amorphous 52.8Al2O3-32.4B2O3-14.8SiO2 (mol%)
functional: r²SCAN+rVV10
remark: a learned potential made the glass
harmonic cV at 100 K: 0.252 kJ/(kg K)
harmonic cV at 150 K: 0.422 kJ/(kg K)
harmonic cV at 200 K: 0.574 kJ/(kg K)
harmonic cV at 250 K: 0.703 kJ/(kg K)
harmonic cV at 300 K: 0.809 kJ/(kg K)
harmonic cV at 400 K: 0.967 kJ/(kg K)

amorphous Ge12Si26As14Te48
functional: r²SCAN+rVV10
remark: a learned potential made the glass
harmonic cV at 500 K: 0.276 kJ/(kg K)
harmonic cV at 600 K: 0.279 kJ/(kg K)